Simulation summary

slab model of the orthorhombic Pca21 ZrO$_{2}$ (101) surface (free-standing, 4 cation layers), polar axis c, with 3 H2O taken up on each face and 1 × (H⁺ taken off on the positive face and H⁺ added on the negative face) per 37 Å² cell by PBEsol on r²SCAN+rVV10 geometries (remark: not checked against measurements; sensitive to the arrangement of H) → vacuum level offset ΔE$_{vac}$ (positive polar face minus negative polar face) -0.36 eV
slab model of the orthorhombic Pca21 Hf$_{0.5}$Zr$_{0.5}$O$_{2}$ (001) surface (free-standing, 6 cation layers), polar axis c, Hf and Zr in alternate planes, with 1 × (OH⁻ added on the positive face and H⁺ added on the negative face) per 26 Å² cell by HSE06 on r²SCAN+rVV10 geometries (remark: not checked against measurements; sensitive to the arrangement of H) → vacuum level offset ΔE$_{vac}$ (positive polar face minus negative polar face) 0.19 eV
slab model of the orthorhombic Pca21 HfO$_{2}$ (111) surface (free-standing, 5 cation layers), polar axis c, with 4 H2O taken up on each face per 45 Å² cell by PBEsol on r²SCAN+rVV10 geometries (remark: not checked against measurements; some molecules are loosely bound and turn easily; sensitive to the arrangement of H) → vacuum level offset ΔE$_{vac}$ (positive polar face minus negative polar face) -1.53 eV